Computed values

## baddeleyite-type hafnium oxide, Ta–La defect pair (Ta_Hf–La_Hf), charge +1, spin 1/2, about C1 symmetry, nucleus: Hf with 7 O at 2.02 to 2.49 Å, 2.04 Å from the atom with the most spin
DD-PBE0 on HSE06 geometries results
N↑ − N↓ in the atom's Voronoi cell: -0.013 electrons

## diamond cubic silicon, Cr–Ga defect pair (Crᵢ–Ga_Si), charge 0, spin 5/2, about C3v symmetry, nucleus: Si with 4 Si at 2.32 to 2.42 Å and 1 Cr at 2.50 Å, 2.5 Å from the atom with the most spin, mean of 3 alike
r2SCAN on HSE06 geometries results
N↑ − N↓ in the atom's Voronoi cell: 0.104 electrons

## β-silicon nitride (P6₃/m, No. 176), Ti–C defect pair (Ti_Si–C_Si), charge -1, spin 1/2, about Cs symmetry, nucleus: Si with 4 N at 1.73 to 1.74 Å, 4.74 Å from the atom with the most spin
r2SCAN on HSE06 geometries results
N↑ − N↓ in the atom's Voronoi cell: 0.002 electrons

## hexagonal La2O3 (P-3m1), Y on La's site next to interstitial O, charge -1, spin 1/2, about Cs symmetry, nucleus: La with 7 O at 2.28 to 2.77 Å, 4.65 Å from the atom with the most spin
HSE results
remark: this charge is never the stable one
N↑ − N↓ in the atom's Voronoi cell: 0.001 electrons
p-orbital spin population in the atom's PAW sphere: 0.001 electrons
d-projected spin magnetization within the atom's PAW sphere: 0.001 electrons

## ZB indium phosphide, P antisite on the In site (P_In), charge +1, spin 1/2, about C3v symmetry, nucleus: P with 4 P at 2.28 to 2.61 Å, part of the defect, 2.61 Å from the atom with the most spin
DD-PBE0 on HSE06 geometries results
remark: its structure isn't quite that of the measured centre
N↑ − N↓ in the atom's Voronoi cell: 0.149 electrons

## α-quartz silica (P3₂21, No. 154), Ga–Ga defect pair (Ga_Si–Ga_Si), charge -1, spin 1/2, about C1 symmetry, nucleus: Si with 4 O at 1.58 to 1.63 Å, 3.62 Å from the atom with the most spin
PBEsol on HSE06 geometries results
N↑ − N↓ in the atom's Voronoi cell: 0.000 electrons

## HfZrO4 (Pc), Sc on Hf's site next to a vacancy of O, polar orthorhombic phase, Hf and Zr in alternate (001) planes, charge +2, spin 1/2, on the O site with 2 Hf and 1 Zr at a mean 2.11 Å, about C1 symmetry, nucleus: Hf with 7 O at 2.06 to 2.26 Å, 3.16 Å from the atom with the most spin
HSE results
N↑ − N↓ in the atom's Voronoi cell: -0.004 electrons
d-projected spin magnetization within the atom's PAW sphere: -0.004 electrons

## diamond-cubic germanium (Fd3̄m, No. 227), N–C defect pair (N_Ge–C_Ge), at the measured lattice, charge 0, spin 1/2, about C3v symmetry, nucleus: Ge with 4 Ge at 2.44 to 2.47 Å, 3.54 Å from the atom with the most spin, mean of 3 alike
DD-PBE0 on HSE06 geometries results
N↑ − N↓ in the atom's Voronoi cell: 0.040 electrons

## 4H-SiC (P63mc), Au on Si's site, 4H polytype, charge 0, spin 3/2, on the hexagonal site of Si, about C3v symmetry, nucleus: C with 3 Si at 1.85 Å and 1 Au at 2.13 Å, 2.13 Å from the atom with the most spin
r2SCAN on HSE06 geometries results
N↑ − N↓ in the atom's Voronoi cell: 0.374 electrons

## monoclinic ZrO2 (P21/c), Sc on Zr's site next to interstitial H, charge -1, spin 1/2, about C1 symmetry, nucleus: Sc with 7 O at 2.09 to 2.23 Å and 1 H at 2.27 Å, part of the defect, 4.18 Å from the atom with the most spin
PBEsol on HSE06 geometries results
remark: this charge is never the stable one
N↑ − N↓ in the atom's Voronoi cell: 0.007 electrons

## rutile tin dioxide, N–N defect pair (N_O–N_O), charge +1, spin 1/2, about C1 symmetry, nucleus: Sn with 5 O at 2.03 to 2.08 Å and 1 N at 2.13 Å, 2.13 Å from the atom with the most spin
r2SCAN on HSE06 geometries results
remark: this charge is never the stable one
N↑ − N↓ in the atom's Voronoi cell: -0.006 electrons

## cubic yttrium oxide (Ia3̄, No. 206), Ni replacing Y (Ni_Y), charge -2, spin 1/2, on the Y site with 6 O at a mean 2.28 Å, about C1 symmetry, nucleus: Y with 6 O at 2.22 to 2.33 Å, 3.24 Å from the atom with the most spin
PBEsol on HSE06 geometries results
N↑ − N↓ in the atom's Voronoi cell: -0.009 electrons

## zircon-type hafnium silicate, H–P defect pair (Hᵢ–P_Si), charge -1, spin 1/2, about C1 symmetry, nucleus: P with 1 H at 1.40 Å and 4 O at 1.69 to 1.78 Å, part of the defect and with the most spin
PBEsol on HSE06 geometries results
remark: this charge is never the stable one
N↑ − N↓ in the atom's Voronoi cell: 0.389 electrons

## wurtzite aluminum nitride, Si–Mg defect pair (Si_Al–Mg_Al), charge +1, spin 1/2, about C1 symmetry, nucleus: Al with 4 N at 1.86 to 1.91 Å, 1.9 Å from the atom with the most spin
HSE results
N↑ − N↓ in the atom's Voronoi cell: -0.003 electrons
s-orbital spin population in the atom's PAW sphere: -0.003 electrons
p-orbital spin population in the atom's PAW sphere: -0.004 electrons
d-projected spin magnetization within the atom's PAW sphere: 0.004 electrons

## boron nitride (F4̄3m, No. 216), C–C defect pair (C_N–C_N), charge +1, spin 1/2, about C2v symmetry, nucleus: C with 3 B at 1.57 to 1.59 Å, part of the defect and with the most spin, mean of 2 alike
r2SCAN on HSE06 geometries results
N↑ − N↓ in the atom's Voronoi cell: 0.128 electrons

## alpha-alumina, Cr replacing Al (Cr_Al), charge +2, spin 1/2, about C1 symmetry, nucleus: O with 1 Cr at 1.82 Å and 3 Al at 1.92 to 2.07 Å, 1.82 Å from the atom with the most spin
r2SCAN on HSE06 geometries results
N↑ − N↓ in the atom's Voronoi cell: 0.033 electrons

## tetragonal strontium titanate (I4/mcm, No. 140), Os replacing Ti (Os_Ti), charge 0, spin 1, about C1 symmetry, nucleus: Ti with 6 O at 1.89 to 2.02 Å, 3.94 Å from the atom with the most spin
HSE results
remark: some of the distortion may be the host's own
N↑ − N↓ in the atom's Voronoi cell: 0.016 electrons
p-orbital spin population in the atom's PAW sphere: -0.001 electrons
d-projected spin magnetization within the atom's PAW sphere: 0.015 electrons

## cubic gallium phosphide, Zr replacing Ga (Zr_Ga), charge -1, spin 1, about Td symmetry, nucleus: Zr with 4 P at 2.51 to 2.52 Å, part of the defect and with the most spin
PBEsol on HSE06 geometries results
remark: a mean over unlike nuclei or directions
N↑ − N↓ in the atom's Voronoi cell: 0.907 electrons

## zinc-blende GaAs (F-43m), O on As's site next to Si on Ga's site, charge -1, spin 1/2, about Cs symmetry, nucleus: Ga with 3 As at 2.53 to 2.69 Å and 1 Ga at 2.84 Å, with the most spin, mean of 2 alike
r2SCAN on HSE06 geometries results
remark: this charge is never the stable one
N↑ − N↓ in the atom's Voronoi cell: 0.187 electrons

## bixbyite In2O3 (Ia-3), Mo on In's site, charge +2, spin 1/2, on the In site with 6 O at a mean 2.19 Å, about C2 symmetry, nucleus: Mo with 6 O at 1.87 to 2.19 Å, part of the defect and with the most spin
PBEsol on HSE06 geometries results
N↑ − N↓ in the atom's Voronoi cell: 0.628 electrons